When NiYZn<sub>2</sub> [Cmcm] is calculated with DFT-r2SCAN, the electric field gradient V<sub>zz</sub> at Y is 3.96 ×10²¹ V/m², the EFG asymmetry parameter η at the Y site is 0.09, the electric field gradient V<sub>zz</sub> at Ni is 5.98 ×10²¹ V/m², the EFG asymmetry parameter η at the Ni site is 0.08, the Ni quadrupolar coupling constant C<sub>Q</sub> (absolute value) is 23.4 MHz and the position of the highest-frequency peak in the nickel NQR spectrum is 11.7 MHz. When Ba<sub>4</sub>Bi<sub>3</sub> [I-43d] is calculated with r2SCAN+rVV10, the electric field gradient V<sub>zz</sub> at Ba is -5.17 ×10²¹ V/m², the EFG asymmetry parameter η at the Ba site is 0.00, the Ba quadrupolar coupling constant C<sub>Q</sub> (absolute value) is 29.5 MHz, the position of the highest-frequency peak in the barium NQR spectrum is 14.7 MHz, the electric field gradient V<sub>zz</sub> at Bi is 5.66 ×10²¹ V/m² and the EFG asymmetry parameter η at the Bi site is 0.00. When Hg<sub>2</sub>K<sub>2</sub>ORb<sub>2</sub> [C2/m] is calculated with DFT-r2SCAN, the electric field gradient V<sub>zz</sub> at Rb is 9.11 ×10²¹ V/m², the EFG asymmetry parameter η at the Rb site is 0.52, the Rb quadrupolar coupling constant C<sub>Q</sub> (absolute value) is 29.4 MHz, the position of the highest-frequency peak in the rubidium NQR spectrum is 15.3 MHz, the electric field gradient V<sub>zz</sub> at K is -5.43 ×10²¹ V/m² and the EFG asymmetry parameter η at the K site is 0.28. When KEr2CuSe4 [Cmcm] is calculated with DFT-r2SCAN, the electric field gradient V<sub>zz</sub> at K is 0.65 ×10²¹ V/m², the EFG asymmetry parameter η at the K site is 0.14, the K quadrupolar coupling constant C<sub>Q</sub> (absolute value) is 0.941 MHz, the position of the highest-frequency peak in the potassium NQR spectrum is 0.472 MHz, the electric field gradient V<sub>zz</sub> at Cu is 2.65 ×10²¹ V/m² and the EFG asymmetry parameter η at the Cu site is 0.89. We ran r2SCAN+rVV10 on RbSb<sub>5</sub>V<sub>3</sub> [P6/mmm] and found that its electric field gradient V<sub>zz</sub> at Rb is 0.95 ×10²¹ V/m², its EFG asymmetry parameter η at the Rb site is 0.29, its Rb quadrupolar coupling constant C<sub>Q</sub> (absolute value) is 3.07 MHz, its position of the highest-frequency peak in the rubidium NQR spectrum is 1.56 MHz, its electric field gradient V<sub>zz</sub> at V is -6.23 ×10²¹ V/m² and its EFG asymmetry parameter η at the V site is 0.53. When Pd<sub>4</sub>SrY [F-43m] is calculated with DFT-r2SCAN, the electric field gradient V<sub>zz</sub> at Sr is 0.00 ×10²¹ V/m², the electric field gradient V<sub>zz</sub> at Y is 0.00 ×10²¹ V/m², the electric field gradient V<sub>zz</sub> at Pd is -11.2 ×10²¹ V/m², the EFG asymmetry parameter η at the Pd site is 0.00, the Pd quadrupolar coupling constant C<sub>Q</sub> (absolute value) is 178 MHz and the position of the highest-frequency peak in the palladium NQR spectrum is 53.4 MHz. We ran r2SCAN+rVV10 on Bi<sub>2</sub>Ca<sub>2</sub>PSc<sub>2</sub> [I4/mmm] and found that its electric field gradient V<sub>zz</sub> at Ca is -3.54 ×10²¹ V/m², its EFG asymmetry parameter η at the Ca site is 0.00, its Ca quadrupolar coupling constant C<sub>Q</sub> (absolute value) is 3.49 MHz, its position of the highest-frequency peak in the calcium NQR spectrum is 0.749 MHz, its electric field gradient V<sub>zz</sub> at Sc is -9.53 ×10²¹ V/m² and its EFG asymmetry parameter η at the Sc site is 0.25. We ran DFT-r2SCAN on BaGa<sub>3</sub>Pt<sub>2</sub> [Cmcm] and found that its electric field gradient V<sub>zz</sub> at Ba is -10.7 ×10²¹ V/m², its EFG asymmetry parameter η at the Ba site is 0.38, its Ba quadrupolar coupling constant C<sub>Q</sub> (absolute value) is 61.1 MHz and its position of the highest-frequency peak in the barium NQR spectrum is 31.3 MHz. When BiLa<sub>4</sub>SbTe<sub>2</sub> [P2/m] is calculated with r2SCAN+rVV10, the electric field gradient V<sub>zz</sub> at Bi is 3.44 ×10²¹ V/m², the EFG asymmetry parameter η at the Bi site is 0.02, the Bi quadrupolar coupling constant C<sub>Q</sub> (absolute value) is 35.1 MHz, the position of the highest-frequency peak in the bismuth NQR spectrum is 5.86 MHz, the electric field gradient V<sub>zz</sub> at Sb is 1.54 ×10²¹ V/m² and the EFG asymmetry parameter η at the Sb site is 0.02. We ran DFT-r2SCAN on Al<sub>2</sub>Mg<sub>3</sub>Pd<sub>4</sub> [P-3m1] and found that its electric field gradient V<sub>zz</sub> at Al is 0.74 ×10²¹ V/m², its EFG asymmetry parameter η at the Al site is 0.00, its Al quadrupolar coupling constant C<sub>Q</sub> (absolute value) is 2.64 MHz and its position of the highest-frequency peak in the aluminum NQR spectrum is 0.791 MHz. When LaO<sub>6</sub>SbZr [P-31c] is calculated with DFT-r2SCAN, the electric field gradient V<sub>zz</sub> at La is -3.11 ×10²¹ V/m², the EFG asymmetry parameter η at the La site is 0.00, the La quadrupolar coupling constant C<sub>Q</sub> (absolute value) is 15.5 MHz, the position of the highest-frequency peak in the lanthanum NQR spectrum is 3.32 MHz, the electric field gradient V<sub>zz</sub> at Zr is 6.89 ×10²¹ V/m² and the EFG asymmetry parameter η at the Zr site is 0.00. We ran r2SCAN+rVV10 on Ag<sub>2</sub>MnP<sub>2</sub>S<sub>6</sub> [C2/c] and found that its electric field gradient V<sub>zz</sub> at Ag is 13.2 ×10²¹ V/m², its EFG asymmetry parameter η at the Ag site is 0.03, its electric field gradient V<sub>zz</sub> at Mn is 1.84 ×10²¹ V/m², its EFG asymmetry parameter η at the Mn site is 1, its Mn quadrupolar coupling constant C<sub>Q</sub> (absolute value) is 14.7 MHz and its position of the highest-frequency peak in the manganese NQR spectrum is 3.88 MHz. When C11H11NO4 [P21] is calculated with r2SCAN+rVV10, the electric field gradient V<sub>zz</sub> at N is -8.57 ×10²¹ V/m², the EFG asymmetry parameter η at the N site is 0.30, the N quadrupolar coupling constant C<sub>Q</sub> (absolute value) is 4.24 MHz and the position of the highest-frequency peak in the nitrogen NQR spectrum is 3.50 MHz. When AuPd<sub>6</sub>V [P4/mmm] is calculated with DFT-r2SCAN, the electric field gradient V<sub>zz</sub> at V is 1.79 ×10²¹ V/m², the EFG asymmetry parameter η at the V site is 0.00, the V quadrupolar coupling constant C<sub>Q</sub> (absolute value) is 2.26 MHz and the position of the highest-frequency peak in the vanadium NQR spectrum is 0.484 MHz. We ran DFT-r2SCAN on O<sub>7</sub>Pr<sub>3</sub>Ru [Amm2] and found that its electric field gradient V<sub>zz</sub> at Ru is 8.72 ×10²¹ V/m², its EFG asymmetry parameter η at the Ru site is 0.09, its Ru quadrupolar coupling constant C<sub>Q</sub> (absolute value) is 97.0 MHz and its position of the highest-frequency peak in the ruthenium NQR spectrum is 29.1 MHz. When Sr2LaPaBi4 [P2/m] is calculated with r2SCAN+rVV10, the electric field gradient V<sub>zz</sub> at La is 1.95 ×10²¹ V/m², the EFG asymmetry parameter η at the La site is 0.34, the La quadrupolar coupling constant C<sub>Q</sub> (absolute value) is 9.69 MHz and the position of the highest-frequency peak in the lanthanum NQR spectrum is 2.05 MHz. We ran DFT-r2SCAN on Ba2CdAmO6 [Fm-3m] and found that its electric field gradient V<sub>zz</sub> at O is 6.69 ×10²¹ V/m², its EFG asymmetry parameter η at the O site is 0.00, its O quadrupolar coupling constant C<sub>Q</sub> (absolute value) is 4.14 MHz and its position of the highest-frequency peak in the oxygen NQR spectrum is 1.24 MHz. We ran r2SCAN+U+rVV10 on Br<sub>3</sub>Fe [R-3] and found that its electric field gradient V<sub>zz</sub> at Fe is -0.21 ×10²¹ V/m², its EFG asymmetry parameter η at the Fe site is 0.00, its electric field gradient V<sub>zz</sub> at Br is -24.2 ×10²¹ V/m², its EFG asymmetry parameter η at the Br site is 0.24, its Br quadrupolar coupling constant C<sub>Q</sub> (absolute value) is 181 MHz and its position of the highest-frequency peak in the bromine NQR spectrum is 91.2 MHz. When GaLa<sub>12</sub>Si<sub>5</sub> [Immm] is calculated with DFT-r2SCAN, the electric field gradient V<sub>zz</sub> at Ga is -4.79 ×10²¹ V/m², the EFG asymmetry parameter η at the Ga site is 0.73, the Ga quadrupolar coupling constant C<sub>Q</sub> (absolute value) is 19.8 MHz and the position of the highest-frequency peak in the gallium NQR spectrum is 10.7 MHz. When Mg5In2Sn [I4/mmm] is calculated with DFT-r2SCAN, the electric field gradient V<sub>zz</sub> at In is -3.64 ×10²¹ V/m², the EFG asymmetry parameter η at the In site is 0.00, the In quadrupolar coupling constant C<sub>Q</sub> (absolute value) is 68.0 MHz, the position of the highest-frequency peak in the indium NQR spectrum is 11.3 MHz, the electric field gradient V<sub>zz</sub> at Sn is 3.51 ×10²¹ V/m² and the EFG asymmetry parameter η at the Sn site is 0.00. We ran DFT-r2SCAN on pyrochlore Ce<sub>2</sub>La<sub>2</sub>O<sub>7</sub> and found that its electric field gradient V<sub>zz</sub> at La is -12.1 ×10²¹ V/m², its EFG asymmetry parameter η at the La site is 0.00, its La quadrupolar coupling constant C<sub>Q</sub> (absolute value) is 60.3 MHz, its position of the highest-frequency peak in the lanthanum NQR spectrum is 12.9 MHz, its electric field gradient V<sub>zz</sub> at Ce is 34.5 ×10²¹ V/m² and its EFG asymmetry parameter η at the Ce site is 0.00. When As<sub>2</sub>Pd<sub>7</sub>Sb<sub>2</sub>Sn [I4/mmm] is calculated with DFT-r2SCAN, the electric field gradient V<sub>zz</sub> at Sn is 3.20 ×10²¹ V/m², the EFG asymmetry parameter η at the Sn site is 0.00, the electric field gradient V<sub>zz</sub> at Sb is -8.22 ×10²¹ V/m², the EFG asymmetry parameter η at the Sb site is 0.00, the Sb quadrupolar coupling constant C<sub>Q</sub> (absolute value) is 108 MHz and the position of the highest-frequency peak in the antimony NQR spectrum is 32.4 MHz. When CoLa<sub>4</sub>Si [P-1] is calculated with DFT-r2SCAN, the electric field gradient V<sub>zz</sub> at Co is 10.5 ×10²¹ V/m², the EFG asymmetry parameter η at the Co site is 0.36, the Co quadrupolar coupling constant C<sub>Q</sub> (absolute value) is 106 MHz, the position of the highest-frequency peak in the cobalt NQR spectrum is 22.5 MHz, the electric field gradient V<sub>zz</sub> at Si is 2.03 ×10²¹ V/m² and the EFG asymmetry parameter η at the Si site is 0.41. We ran DFT-r2SCAN on In<sub>4</sub>Ir<sub>4</sub>Sr<sub>3</sub> [I-43m] and found that its electric field gradient V<sub>zz</sub> at Sr is -10.7 ×10²¹ V/m², its EFG asymmetry parameter η at the Sr site is 0.00, its Sr quadrupolar coupling constant C<sub>Q</sub> (absolute value) is 78.7 MHz, its position of the highest-frequency peak in the strontium NQR spectrum is 13.1 MHz, its electric field gradient V<sub>zz</sub> at In is -21.4 ×10²¹ V/m² and its EFG asymmetry parameter η at the In site is 0.00.